DFT results

## HfPd2P2 (P-3m1)
r²SCAN results
density: 9.204 g/cm³
mean distance to the nearest neighbour: 2.435 Å
lattice constant a: 3.900 Å
lattice constant c: 6.209 Å
mean distance from the Hf site to its 6 nearest neighbours: 2.689 Å

## Ga3Al4P6As (R3m)
r²SCAN results
density: 3.301 g/cm³
mean distance to the nearest neighbour: 2.372 Å
lattice constant a: 3.887 Å
lattice constant c: 66.65 Å
mean distance from the As site to its 4 nearest neighbours: 2.421 Å